PET-OMat-S (machine-learned potential) gives ordered Na₀.₅Li₀.₅TaO₃ (space group R32, rhombohedral) (+4.5% strain along the [11̄00] axis, no transverse cell relaxation) a strain energy of 16.82 meV per atom and a uniaxial stress σ (positive in tension) of 9.370 GPa.
SevenNet-l3i5 (machine-learned potential) gives Ge7Si3 (space group R3m) (-0.5% biaxial strain in the (11-20) plane) a strain energy of 0.458 meV per atom and a mean in-plane normal stress in the tension-positive convention of -0.647 GPa.
Stillinger-Weber (force field) gives CdHgSe₃Zn (space group Imm2, orthorhombic) (-2.25% strain along the [100] axis, no transverse cell relaxation) a strain energy of 4.157 meV per atom and a uniaxial stress σ (positive in tension) of -2.291 GPa.
MACE-MPA-0 (machine-learned potential) gives Cu₂NiO₄ (space group Imma, orthorhombic) (-1.5% isotropic strain within the (001) plane) (remark: doubtful: it relaxed to a cell whose proportions differ from the given one's by over 8%) a strain energy of 1.866 meV per atom and a mean in-plane normal stress in the tension-positive convention of -2.002 GPa.
MACE-MPA-0 (machine-learned potential) predicts that CN₃V₂W₂ (space group Pmm2, orthorhombic) (+1% isotropic strain within the (001) plane) has a strain energy of 3.864 meV per atom and a mean in-plane normal stress in the tension-positive convention of 6.431 GPa.
GFN1-xTB (tight binding) gives CHfN₅Ti₅ (space group Cm, monoclinic) (+1% strain along the [100] axis, no transverse cell relaxation) a strain energy of 1.365 meV per atom and a uniaxial stress σ (positive in tension) of 3.488 GPa.
Stillinger-Weber (force field) predicts that Cd2Zn6S6TeSe (space group Pm) (+2% biaxial strain in the (100) plane) has a strain energy of 8.023 meV per atom and a mean in-plane normal stress in the tension-positive convention of 2.757 GPa.
PET-MAD-S 1.6 (machine-learned potential) predicts that CFKO₃Sr (space group P6̄m2, hexagonal) ((112̄0) plane strained biaxially by +3%, remaining dimensions unchanged) has a strain energy of 9.781 meV per atom and a mean in-plane normal stress in the tension-positive convention of 3.006 GPa.